Computed values

| Crystal | Symmetry | System | Functional | Remark | Result |
|---|---|---|---|---|---|
| Ta₂Si (ditantalum silicide) | I4/mcm, tetragonal | freestanding (110) thin film (t = 0.29 nm), 3 atomic layers, both faces Ta-terminated and cut 0.75 Å above the next Si layer, 300 K, current along [001] | PBEsol + non-self-consistent spin-orbit coupling on rescaled r2SCAN geometries | not checked against measurements; the relaxation wasn't fully converged; functionals differ widely on its moments | ballistic conductance per width 4.10 G₀/nm; ballistic conductance per cross-sectional area 1.10 ×10¹⁵ S/m²; ratio to the bulk's ballistic conductance per area 3.38; ratio to the bulk's conductivity (at the same constant relaxation time) 3.06 |
| CH₃OH* dissociation to CH₃* + OH* on Rh(111) with 1.3 acac/nm² preadsorbed | - | 1.57 nm² cell, acac: acetylacetonate | r2SCAN+rVV10//rev-vdW-DF2 | not checked against measurements; the slab's lower magnetic state isn't used | reaction energy (each species adsorbed separately) -0.25 eV |
| ScF3(100) at its fivefold site | - | ligand transfer F* + AlCl(CH3)2 → CH3* + AlFCl(CH3), which hands CH3 to a top Sc atom (originally bonded to 5 F; already with 2 CH3 in place of as many F), 1.62 nm² cell | r2SCAN+rVV10 | not checked against measurements; other bonds change too | reaction energy (from the separated reactants to the adsorbed products, before desorption) 0.15 eV |
| one Ar atom on free-standing pristine monolayer 1H-WSe2 | - | at the transition state for passing through | r2SCAN+rVV10 | bonds of the sheet break open; new bonds form within the sheet | calculated gap between the filled and empty levels at Γ (in a periodic sheet of 81 atoms) 0.56 eV |
| (CH₃)₃CNH₂ adsorbed on HfN(100) exposing both Hf and N atoms | - | - | RPBE//rev-vdW-DF2 | the same calculation in rev-vdW-DF2 missed its lab check | adsorption energy (negative if bound) -0.29 eV; formation energy (against CH4(g), NH3(g) and H2(g)) 3.04 eV |
| amorphous In-Ga-Zn-O (In:Ga:Zn = 2:1:2) | - | Ga atom (neighbours O at 1.79, 1.82, 1.84 and 1.90 Å; nearest metal In at 2.83 Å; 2.52 Å from the defect) at an O vacancy (charge +2; the missing O was bonded to 2 In, 1 Ga and 1 Zn; nearest metals Zn at 2.0 Å, Ga at 2.5 Å, In at 2.6 Å, In at 2.7 Å and Ga at 2.8 Å) | r2SCAN | such values missed their lab check; a learned potential made the glass | quadrupole coupling C_Q of ⁷¹Ga 18.1 MHz; field-gradient asymmetry η 0.85 |
| Ru₂Al₃ | I4/mmm, tetragonal | random substitution of aluminum by ruthenium, 12.0 per 100 lattice sites, or 20% of the Al sites, begun with parallel moments | PBEsol | a cell changed shape, which a film might not allow | shortest distance from Al to the nearest Al 2.59 Å; shortest distance from Al to the nearest Ru 2.44 Å; shortest distance from Ru to the nearest Ru 2.40 Å |
| wurtzite gallium(III) nitride | - | substitutional technetium on the gallium site, charge +2, spin 1, about C3v symmetry, nucleus: Tc with 4 N at 1.90 to 1.92 Å, part of the defect and with the most spin | HSE06 | transition-metal guests' couplings missed their lab check; the orbital term is left out, and may be large | isotropic ⁹⁹Tc hyperfine coupling a -255 MHz; axial ⁹⁹Tc hyperfine coupling b (A∥ = a + 2b) 10.5 MHz |
| dissociation of adsorbed Al(CH₃)₂Cl into adsorbed Al(CH₃)₂ and Cl on PF₃-precovered Al/Co-terminated CoAl(110) (3.3 PF₃/nm²) | - | 0.91 nm² cell | r2SCAN+rVV10//rev-vdW-DF2 | the same calculation in rev-vdW-DF2 missed its lab check on clean surfaces' barriers; an adsorbate has partly split; the energy of spin polarization is rev-vdW-DF2's; the saddle is mainly another motion than the bond's breaking; the slab's lower magnetic state isn't used | activation barrier from the adsorbed reactant 0.28 eV |
| wurtzite AlN | P63mc | Mg on Al's site next to Sc on Al's site, charge 0, spin 1/2, about Cs symmetry, nucleus: Sc with 4 N at 2.04 to 2.05 Å, part of the defect, 4.98 Å from the atom with the most spin | HSE06 | transition-metal guests' couplings missed their lab check | principal ⁴⁵Sc hyperfine value (smallest in size) 9.38 MHz; principal ⁴⁵Sc hyperfine value (middle in size) 9.44 MHz; principal ⁴⁵Sc hyperfine value (largest in size) 16.6 MHz; core-polarization part of the isotropic ⁴⁵Sc hyperfine coupling -0.73 MHz |
| C₂H₅ adsorbed on Ru(0001) with a precoverage of 2.9 CH₂CHCH₂ nm⁻² | - | 1.02 nm² cell | optB88-vdW//rev-vdW-DF2 | the same calculation in rev-vdW-DF2 missed its lab check on clean surfaces | formation energy (against CH4(g) and H2(g)) 1.01 eV; change in adsorption energy from the clean surface (positive if weaker) 0.19 eV |
| amorphous HfO₂/amorphous InGa₃Zn₂O₈ heterostructure | - | Hf atom (bonded to 6 O at 2.01 to 2.25 Å and 1 F at 2.20 Å; bonded to the added F; 0.2 Å into the amorphous HfO2 from the interface) at an O vacancy with added 2 F (charge +2; 1.5 Å into the amorphous HfO2 from the interface) in a stack | HSE06 | one small model of the interface; includes a wider rearrangement of the stack | intrinsic-atomic-orbital (IAO) charge of Hf (ground state) 1.54 e |
| vacancy on the Ga site near the interface of Al₂SiO₅ and GaN (0001) | - | 6.1 Å into the GaN from interface 1, the Ga face, (0001), of GaN against Al2SiO5, at a site bonded to 4 N | HSE06 | one site in one model; this method missed its lab check | transition level above valence band of GaN (0/-1) 1.31 eV; transition level below conduction band of GaN (0/-1) 1.90 eV; transition level above valence band of amorphous Al2SiO5 (0/-1) 2.09 eV; transition level below conduction band of amorphous Al2SiO5 (0/-1) 3.62 eV; transition level above valence band of GaN (-1/-2) 1.75 eV; transition level below conduction band of GaN (-1/-2) 1.46 eV |
| ZrSi₂ (zirconium disilicide) | Cmcm, orthorhombic | yttrium diffusion by exchange with a vacancy, on Zr's site, paired with a vacancy of Zr, axes c < a < b | PBEsol on r2SCAN geometries | not checked against measurements; activation energies built on it missed their lab check | migration barrier (within the (010) plane) 5.25 eV; upper bound on the migration barrier (in all three dimensions) 5.79 eV; top of the highest hop in which the guest moves (above the lowest guest-vacancy pair) 5.25 eV |
| HfZrO4 | Pc | Al on Zr's site next to W on Hf's site, polar orthorhombic phase, Hf and Zr in alternate (001) planes, charge -2, spin 3/2, about C1 symmetry, nucleus: O with 1 Hf at 2.03 Å and 2 Zr at 2.03 to 2.14 Å, 2.89 Å from the atom with the most spin | PBEsol on HSE06 geometries | the sign means little, as η is near 1 | quadrupole coupling eQVzz/h of ¹⁷O 0.78 MHz |
| 4H-silicon carbide | - | complex formed by substitutional boron on the carbon site and substitutional magnesium on the silicon site, on the hexagonal site of C and the hexagonal site of Si, net spin 0 μB at charge +3 and 1 μB at charge +2, in a metastable form at charge +2 | r2SCAN | it has rearranged away from the named sites; the same atoms are lower as another defect; one charge is never the lowest (negative U); one charge would lose its carrier to a band; such energies were too low in their lab check | vertical emission energy if radiative (electron capture at charge +3) 1.22 eV; vertical photoionization energy (hole release from charge +3) 1.38 eV |